1. Cl6CsRbS (space group P42/mmc): PBEsol (remark: doubtful) hole mass (harmonic mean over directions) 2.238 m_e